DFT results

isolated Ir adatom on W(110) with a 0.5 ML (2×1) overlayer of O occupying threefold hollow sites by r²SCAN+rVV10 => closest W separation at the energetically most favourable adsorption site 2.44 Å, elevation above the unadsorbed surface's outermost atom at the energetically lowest site 0.64 Å, Bader charge at the lowest-energy site -0.72 e, Hirshfeld spin moment (absolute value) of the adsorbed atom at its global-minimum adsorption site 0.00 μB